DFT results

| crystal | case | theory | remark | result |
|---|---|---|---|---|
| clean (100) surface of TiN | reaction RuO4 → RuO3* + O* at a full inhibitor layer of N,N-dimethylaniline (bound by PhNMe2 → C8H10N* + ½ H2; 2.2 per nm²), less one molecule per cell,, surface cell area 1.78 nm², p = 10 Pa | transition-state theory on optB88-vdW//r²SCAN+rVV10 | not checked against measurements; from a constrained structure, not a true saddle; its electronic state is in doubt; other bonds change too; with estimated vibrations | log10 of the reverse rate constant in s⁻¹ (250 °C) 7.2 |
| bare Ru(0001) | reaction HfCp(NMe2)3 → C11H22HfN3* + H* (by C-H scission; HfCp(NMe2)3 = (cyclopentadienyl)tris(dimethylamido)hafnium) at a full inhibitor layer of iodoethane (bound by EtI → C2H4* + I* + ½ H2; 2.5 per nm²), 1.57 nm² cell, gas at 10 Pa | transition-state theory on r²SCAN+rVV10 | not checked against measurements; a product has no bond to the surface, and might desorb; an unconfirmed saddle; with estimated vibrations | log10 of the reverse rate constant in s⁻¹ (250 °C) 10.8 |
| amorphous HfO2 with 6.7 OH per nm² | reaction WCl5 → WCl4* + Cl*, 1.19 nm² cell, gas at 10 Pa | transition-state theory on HSE06-D3(BJ)//r²SCAN+rVV10 | r2SCAN+rVV10 missed its lab check on sticking probabilities; a higher saddle may lie on the way; one patch of a glass that a learned potential made; other bonds change too | log10 of the reverse rate constant in s⁻¹ (250 °C) 2.8 |
| native copper oxide modeled as Cu$_{2}$O(100) with 5.6 bridging OH nm⁻² | reaction Ru(EtCp)2 → C14H17Ru* + H* (by C-H scission; Ru(EtCp)2 = bis(ethylcyclopentadienyl)ruthenium) at a full inhibitor layer of acetic acid (bound by AcOH + OH* → C2H3O2* + H2O; 5.6 per nm²), surface cell area 1.43 nm², p = 10 Pa | transition-state theory on HSE06-D3(BJ)//r²SCAN+rVV10 | not checked against measurements; a higher saddle may lie on the way; its electronic state is in doubt; other bonds change too; with estimated vibrations | log10 of the reverse rate constant in s⁻¹ (250 °C) 8.5 |
| clean (110) facet of W | reaction Mo(NMe2)4 → C8H23MoN4* + H* (by C-H scission; Mo(NMe2)4 = tetrakis(dimethylamido)molybdenum), surface cell area 1.13 nm², p = 10 Pa | transition-state theory on optB88-vdW//r²SCAN+rVV10 | r2SCAN+rVV10 missed its lab check on sticking probabilities; a lower, reacted state exists; other bonds change too; with estimated vibrations | log10 of the reverse rate constant in s⁻¹ (250 °C) -3.0; log10 of the reaction probability per collision (250 °C) 0.0 |
| a-Si$_{3}$N$_{4}$ with 4.3 NH$_{2}$/nm² and 4.3 NH/nm² | reaction N-H* + MoCl5 → N-MoCl4* + HCl at a full inhibitor layer of acetic acid (bound by AcOH + NH2* → C2H3O2* + NH3; 4.3 per nm²), less one molecule per cell,, surface cell area 1.16 nm², p = 10 Pa | transition-state theory on r²SCAN+rVV10 | not checked against measurements; a higher saddle may lie on the way; from a constrained structure, not a true saddle; its edge-sharing tetrahedra may be unusually reactive; one patch of a glass that a learned potential made; the by-product is still bonded; the slab has a lower form; with estimated vibrations | log10 of the reverse rate constant in s⁻¹ (400 °C) 9.3 |
| clean (110) facet of Mo | reaction MoO2Cl2 → MoOCl2* + O* at a full inhibitor layer of HCOOH (bound by HCOOH → CHO2* + ½ H2; 7.2 per nm²), surface cell area 1.54 nm², p = 10 Pa | transition-state theory on r²SCAN+rVV10 | not checked against measurements; from a constrained structure, not a true saddle; with estimated vibrations | log10 of the reverse rate constant in s⁻¹ (400 °C) 9.5 |
| clean (111) facet of Cu | reaction Hf(OiPr)4 → C12H27HfO4* + H* (by C-H scission; Hf(OiPr)4 = tetraisopropoxohafnium) at a full inhibitor layer of butanethiol (bound by BuSH → C4H9S* + ½ H2; 6.1 per nm²), less one molecule per cell,, surface cell area 1.48 nm², p = 10 Pa | transition-state theory on r²SCAN+rVV10 | not checked against measurements; a surface atom is drawn up, over an unknown barrier; an unconfirmed saddle; with estimated vibrations | log10 of the reverse rate constant in s⁻¹ (250 °C) 7.6 |
| a-Ta$_{2}$O$_{5}$ slab with 4.7 surface OH per nm² | reaction O-H* + Ru(EtCp)2 → O-Ru(EtCp)* + EtCpH (Ru(EtCp)2 = bis(ethylcyclopentadienyl)ruthenium) at a full inhibitor layer of (dimethylamino)trimethylsilane (bound by SiMe3(NMe2) + H* → SiC3H9* + C2H7N; 3.9 per nm²), less one molecule per cell,, surface cell area 1.27 nm², p = 10 Pa | transition-state theory on ωB97M-V//r²SCAN+rVV10 | not checked against measurements; one patch of a glass that a learned potential made; the slab has a lower form; with estimated vibrations | log10 of the reverse rate constant in s⁻¹ (250 °C) 6.8; Arrhenius activation energy of desorption of the gaseous product (250 °C) 0.69 eV; log10 of the rate constant of desorption of the gaseous product in s⁻¹ (250 °C) 13.0; log10 of the reaction probability per collision (250 °C) -25.4 |
| hydroxylated monoclinic ZrO2(-111), with 4.5 bridging OH per nm² | reaction [C4H10O3P]H* + Hf(NMe2)4 → [C4H10O3P]Hf(NMe2)3* + HNMe2 (Hf(NMe2)4 = tetrakis(dimethylamido)hafnium) at a full inhibitor layer of butylphosphonic acid (bound by BuPO3H2 + OH* → PC4H10O3* + H2O; 4.5 per nm²), less one molecule per cell,, 1.33 nm² cell, gas at 10 Pa | transition-state theory on ωB97M-V//r²SCAN+rVV10 | not checked against measurements; a chelated product may be lower; from a constrained structure, not a true saddle; the reference layer relaxed to a lower form; the top may be a constrained point on the way into the layer; with estimated vibrations | log10 of the reverse rate constant in s⁻¹ (250 °C) -0.4 |
| a-SiO$_{2}$ slab with 4.1 surface OH per nm² | reaction O-H* + Ru(PhEt)(Et-chd) → O-Ru(PhEt)(Et-chd·H)* (Ru(PhEt)(Et-chd) = (1-ethyl-1,4-cyclohexadiene)(ethylbenzene)ruthenium), surface cell area 1.45 nm², p = 10 Pa | transition-state theory on optB88-vdW//r²SCAN+rVV10 | r2SCAN+rVV10 missed its lab check on sticking probabilities; a higher saddle may lie on the way; a lower path may exist; an approximate top, which may be no true saddle; one patch of a glass that a learned potential made; the slab has a lower form | log10 of the reverse rate constant in s⁻¹ (250 °C) 8.2 |
| clean C54-TiSi$_{2}$(001) surface | reaction Mo(cht)(CO)3 → Mo(cht)(CO)2* + CO* (Mo(cht)(CO)3 = tricarbonyl(cycloheptatriene)molybdenum), surface cell area 1.57 nm², p = 10 Pa | transition-state theory on optB88-vdW//r²SCAN+rVV10 | r2SCAN+rVV10 missed its lab check on sticking probabilities; a lower, reacted state exists; a structure isn't fully relaxed; its electronic state is in doubt; other bonds change too; the slab has a lower form | log10 of the reverse rate constant in s⁻¹ (250 °C) 9.6 |